Within HSE06, CoMnPN3 (Cm) is found to have a theoretical Eg^dir of 2.98 eV.